{"compound": "cubic ReNaO3(310) surface", "space_group": "Pm-3m, cubic", "method": "DFT-PBEsol", "surface energy σ [J/m^2]": 1.1}
{"compound": "tetragonal FeMn2N3(001) surface", "space_group": "I4/mmm, tetragonal", "method": "DFT-r2SCAN", "surface energy σ [J/m^2]": 1.1}
{"compound": "rhombohedral RhRu15GdGe15(10-11) surface", "space_group": "R3, rhombohedral", "method": "DFT-r2SCAN", "surface energy σ [J/m^2]": 1.5}
{"compound": "orthorhombic Ni3Na2Ge5(011) surface", "space_group": "Ibam, orthorhombic", "system": "no spin", "method": "r2SCAN+rVV10", "surface energy σ [J/m^2]": 1.0}